Calculated properties

[MACE-MPA-0+D3(BJ) (machine-learned potential)] trigonal Cs2ScCoBr6(10-10) surface [P-3m1, No. 164], 13.1 Å film: surface formation energy = 0.2 J/m2
[SevenNet-0 (machine-learned potential)] Mg3V2O8 [R-3m], (0001) surface, 9.1 Å film: surface formation energy = 1.4 J/m2
[HSE06] monoclinic RbGeF2Cl(010) surface [P21/m, No. 11], 12.0 Å film: electron affinity = 1.9 eV
[r²SCAN+rVV10] double perovskite Sr2CoNbO6 [Fm-3m, No. 225], neutral O_i defect, 40-atom cell, from the pure elements: E_f = 1.9 eV
[r²SCAN] tetragonal RhSn2 [I4/mcm, No. 140]: cell length a = 6.431 angstrom, lattice parameter c = 5.710 angstrom, calculated density = 9.571 g/cm^3, mean NN distance = 2.801 angstrom, average distance from Sn to its 15 nearest neighbors = 3.232 angstrom [expt.: a = 6.398, c = 5.643 Å (CuAl2 type (C16), high-temperature modification, X-ray diffraction); RhSn2 (CoGe2 type): density 9.39 g/cm³ (low-temperature form)]
[PBEsol+DMFT] α-SnO [P4/nmm], Pd substituting for Sn, 1 in 16: largest long-lived d-shell local moment in the paramagnetic state = 0.034 μ_B, maximum instantaneous local moment of a d shell = 0.809 μ_B
[PET-OMAD-S (machine-learned potential)] ZrNbSnS6 [P3m1], Se substituting for S (site 5 of 6), 1 in 24 (remark: doubtful: it includes the strain energy of another functional's geometry): substitution energy = 0.3 eV
[HSE06] trigonal TlNiGaF6 [P312, No. 149], neutral V_F defect, 27-atom cell: average outward breathing displacement of the defect's nearest neighbours = -0.085 angstrom, maximum host-atom displacement = 0.211 angstrom